Calculated properties

molybdenum monocarbide (MoC) in P-6m2, Au impurity, chemical potentials bounded by the elemental phases or spontaneous vacancy formation, competing compounds not considered | optB86b-vdW on r2SCAN geometries (remark: the same calculation in r2SCAN missed its lab check; this route is in doubt) | equilibrium activation energy for diffusion by the C vacancy mechanism, relative to its most stable site (Mo-rich limit) 6.96 eV | activation energy for C-vacancy-mediated diffusion at equilibrium under C-rich conditions, referenced to the most stable site 8.31 eV
inverse spinel zinc orthostannate in P4122, palladium substitutional on tin | r²SCAN (remark: the spin is unsure) | number of unpaired spins in charge state +1 1 | number of unpaired spins in charge state 0 0.0 | number of unpaired spins in charge state -1 1 | Pd local moment for q = +1 (PAW sphere) 0.09 μ_B | Pd local moment for q = -1 (PAW sphere) 0.61 μ_B
B- and P-doped silica glass with B:P:Si = 3:2:14 (simulated as Si28B6P4O75), one HF molecule, at one cell's bottleneck, in a ring of 7 Si, 1 B, 3 P and 11 O atoms, centred 2.33 Å from the nearest atom of the undisturbed glass, closest contact H to O 1.65 Å | r2SCAN+rVV10 (remark: the glass is a bond-switching model; for the intact gas, which may also react with the glass) | distance covered in the barrier-crossing hop 5.1 Å | maximum net displacement of a glass atom in the jump over the barrier 0.6 Å | energy barrier for that single jump from its higher-energy side at coarser settings 0.32 eV | hopping barrier for that one jump from its deeper minimum, using coarser settings 0.62 eV
monoclinic zirconium dioxide in P21/c, pair made of a silicon substitutional on zirconium and a germanium substitutional on zirconium, ground-state configuration in each charge state | HSE (remark: the supercell may bias an open shell's anisotropy; it may have changed its form; not checked against measurements) | (+1/0) charge transition level above the VBM at -2% biaxial strain in the (001) plane 1.192 eV
reaction of the F⁻ anion with Ti(OH)3–OTi(OH)3 (model compound for TiO2) that cleaves the Ti–O linkage in water, 3 added explicit waters, c(etchant) = 1 mol/L, via initial addition of the new group to the metal | ωB97M-V/SMD//B3LYP-D4 (remark: this method missed its lab check; the metal has fewer neighbors than in many solids, so may react far more easily than its film; the metal may hold too few waters; ωB97M-V's barriers on metals are below measured ones; forms with a further bridge, which can be much lower, were left out) | log₁₀(k_TST/s⁻¹) per bond (25 °C, [etchant] = 1 M) 5.8
SiH3N(CH3)2 adsorbed on the Si-terminated (111) face of C54-type TiSi2 after preadsorption of 10.3 Cl atoms per nm², surface cell area 1.36 nm² | r2SCAN+rVV10//rev-vdW-DF2 (remark: the same calculation in rev-vdW-DF2 missed its lab check on clean surfaces; the surface itself rearranges; the layer rearranges into a lower form than its reference; it may split as it lands; an adsorbed state may be short-lived; the layer has a lower arrangement that the search missed; may include a further rebuilding of the surface; it binds differently on the clean surface) | change in E_ads with respect to the pristine surface (positive = less strongly bound) 0.71 eV
Pd2Si in P-62m, dissolved Ta, rich limits set by the pure elements or spontaneous vacancies, ignoring other compounds | optB86b-vdW on r2SCAN geometries (remark: the same calculation in r2SCAN missed its lab check) | activation energy for Pd-vacancy-mediated diffusion at equilibrium under Pd-rich conditions, referenced to the most stable site 4.54 eV | equilibrium activation energy for diffusion by the Pd vacancy mechanism, relative to its most stable site (Si-rich limit) 2.05 eV
clean Ru(0001), ordered monolayer of the carboxylic acid C8H8O2 (R-COOH → RCOO* + ½ H2, R = benzyl), surface density 3.17 molecules per nm², 1 in each cell | optB88-vdW on rev-vdW-DF2 geometries (remark: not checked against measurements) | ΔE_rxn per molecule (vs uncoated surface + gas, negative if favourable) -2.04 eV
HCl-treated TiO2 anatase (001) (bare before treatment, 1.6 HCl/nm² adsorbed), 1.28 nm² surface cell | r2SCAN+rVV10 (remark: a rebuilt layer, which a real surface needn't reach; the starting surface has a lower form) | valence band edge of the top half of the slab, referenced to the vacuum level -7.99 eV | lowest empty level of the top half of the slab, measured from vacuum -5.41 eV
GaN(10-10) with one OH on each top Ga and one H on each top N, after adsorption of 8.1 HF per nm², removal of one surface atom as GaF3(g), 0.99 nm² surface cell | HSE06//r2SCAN+rVV10 (remark: not checked against measurements; a rebuilt layer, which a real surface needn't reach; an upper bound) | minimum removal energy over the sites sampled, any ligands coming from the surface 3.64 eV
transition state of the gas-phase ligand exchange Ru(CH3)Cp(CO)2 + Al(CH3)3 → Ru(CH3)2(CO)2 + Al(CH3)2Cp, step 1 of 2 on the singlet surface | ωB97X-D3(BJ) | Al-C bond distance (bond that forms during the reaction) 2.45 Å | Al–C Mayer BO (bond made in the reaction) 0.30
amorphous gallium zinc oxide with an atomic Ga:Zn ratio of 1:5, O atom (neighbours Zn at 1.92 Å (which has 4 O), Zn at 1.96 Å (4 O), Zn at 2.04 Å (5 O), Zn at 2.07 Å (4 O)), melt-quench model no. 3, without defects, 1 eV smearing, energy calibration from the experimental ZnO peak position | LAK with a full core hole on r2SCAN geometries (remark: not checked against measurements; a learned potential made the glass) | O K-edge absorption cross section at the 1st of 2 peaks 1.00 Mb | O K-edge absorption cross section at the 2nd of 2 peaks 0.40 Mb